(HO)3Si–OH species by ωB97M-V (Psi4, def2-TZVPD, basis: jun-cc-pV(Q+d)Z) → Si-O bond energy 5.934 eV
F2(HO)Si-OCH3 by CCSD(T) at the basis limit → Si-O bond energy 5.549 eV
H3Si–OCH3 species by ωB97M-V (PySCF) → Si-O bond energy 4.694 eV